compound & case & theory & B-O Wiberg bond order (bond to the leaving group) & intrinsic atomic orbital charge on the central B [e] & intrinsic atomic orbital charge on the leaving O [e] \\
\hline
the third transition state in the aqueous cleavage of the B-O bond of B(OH)2-OSi(OH)3 (a cluster model of borosilicate glass) by OH⁻ & 2 further explicit waters, etchant at 1 mol/L, associative path; at this point: B-O breaks & ωB97M-V/SMD//B3LYP-D4 & 0.23 & 0.91 & -1.06 \\
second transition state in the aqueous cleavage of the B-O bond of B(OH)2-OSi(OH)3 (a cluster model of borosilicate glass) by water & 4 further explicit waters, in pure water, associative path; at this point: H transfer & ωB97M-V/SMD//B3LYP-D4 & 0.77 & 0.89 & -0.89 \\